First-principles data

Crystal  System  Functional  Remark  Energy above the polar Pca2_1 film [meV per formula unit]
antipolar orthorhombic (Pbca) ZrO2 with Ga on 6.25% of the cation sites and compensating vacancies on 1.56% of the O sites  clamped to the polar phase's (001) plane at +3% biaxial strain, in its own lowest orientation, one quasi-random Zr30Ga2O63 cell  LDA  not checked against measurements; the polar phase is strongly distorted  -7.4